First-principles data

14H-silicon carbide (P3m1, trigonal) (at 7.5 gigapascals) was studied in PBEsol, where its electron effective mass m* equals 0.46 m_0. In the lab, SiC (α, P63mc) at ambient pressure shows an electron mass of 0.6 m_e (averaged effective mass).
Na3AsSe3 (P213) (+1.2% biaxial strain in the (001) plane) was studied in PBEsol, where its density equals 3.650 g/cm³, its mean nearest-neighbour distance equals 2.655 Å, its shortest Se nearest-neighbour distance equals 2.419 Å, its first-shell Se bond distance (max.) equals 2.420 Å and its out-of-plane strain normal to (001) equals -0.948 %.